Computed values

crystal, space group, theory, result
MgAl2HfN4, R-3m, hybrid DFT (HSE06), calculated bandgap energy 2.89 eV
Na2Zr9C6O6, C2/m, DFT (r2SCAN), bulk modulus B_0 126 GPa
Zn4TiGe2SiN8, P21, DFT (r2SCAN), ρ 5.48 g/cm³; decomposition energy (negative if stable) 12 meV atom⁻¹; cohesive energy 4.48 eV atom⁻¹
DyIn3O6(110), I212121, DFT (r2SCAN), surface energy σ 1.30 J/m2